crystal & symmetry & experiment & functional & ΔHf [eV atom⁻¹] \\
\hline
K2LiTlSb2 & Ibam & - & r2SCAN+rVV10 & -0.52 \\
CsNpF6 & R-3 & - & r2SCAN+U & -3.49 \\
Sc5Ga2Sb2 & Cmce & - & r2SCAN meta-GGA & -0.90 \\
Y2ScAg2 & P4/mbm & - & r2SCAN meta-GGA & -0.20 \\
BaMg3Sn2 & C2/m & - & r2SCAN meta-GGA & -0.47 \\
Tl2CeBiS4 & P2/m & - & r2SCAN+rVV10 & -1.09 \\
HoCuAl & P-62m & - & r2SCAN meta-GGA & -0.51 \\
AgMn3(CO3)4 & R32 & - & r2SCAN+U & -1.64 \\
LiCa2Ge3 & Pnnm & - & r2SCAN meta-GGA & -0.65 \\
Ni2Pd3Cu & P4/mmm & - & r2SCAN meta-GGA & -0.01 \\
NaPuBe2H8 & P-3 & - & r2SCAN meta-GGA & -0.31 \\
NbPtAuZn & P4mm & - & r2SCAN meta-GGA & -0.44 \\
Ra2Cr2OSe2F2 & I4/mmm & - & r2SCAN meta-GGA & -2.40 \\
InTaVO6 & C2/c & - & r2SCAN+U & -2.59 \\
Bi2SbS4Br & C2/m & - & r2SCAN+rVV10 & -0.46 \\
Sr4Ag5Zn2 & P2/m & - & r2SCAN meta-GGA & -0.23 \\
Ba4Sr3In & P4/mmm & - & r2SCAN meta-GGA & -0.16 \\
Sr2CaTe3 & P-3m1 & - & r2SCAN+rVV10 & -2.00 \\
Tl3ScU2Se6 & C2/m & - & r2SCAN+rVV10 & -1.27 \\
Na3Bi2NpS6 & C2/m & - & r2SCAN meta-GGA & -1.23 \\
TiNi3 & P6_3/mmc & TiNi3 (D024, P63/mmc): formation enthalpy -140 kJ/mol, or -0.363 eV/atom & r2SCAN meta-GGA & -0.45 \\
Zr2Ti3Ir & R-3m & - & r2SCAN meta-GGA & -0.47 \\
RbPuIrO6 & C2/m & - & r2SCAN meta-GGA & -1.85 \\
Ac3Pt4Si2 & C2/m & - & r2SCAN meta-GGA & -1.19 \\
Mn4GaAlC2 & P-6m2 & - & r2SCAN meta-GGA & -0.19 \\
Ta3Al3C & Fd-3m & - & r2SCAN meta-GGA & -0.46 \\
PdPt2B2 & Cc & - & r2SCAN meta-GGA & -0.23 \\
Ba2ScPaS6 & P2_1/c & - & r2SCAN+rVV10 & -2.27 \\
CrV2Se6 & C2/m & - & r2SCAN+rVV10 & -0.77 \\
KCrP2Se3S4 & C2 & - & r2SCAN+rVV10 & -0.63 \\
Fr2Li2SiO4 & P-1 & - & r2SCAN meta-GGA & -2.32 \\
Ba3Ag2In4 & C2/m & - & r2SCAN meta-GGA & -0.45 \\